Calculated properties

When SrY₂Te₄ (P2/m, #10) is calculated with SevenNet-0 (machine-learned potential), the E_form is -1.56 eV atom⁻¹.